DFT results

With PBEsol, we obtain for Si: silicon with 2 B added and 4 Si removed, in charge state −1, structure de1a5f an energy from the start of -2.93 eV.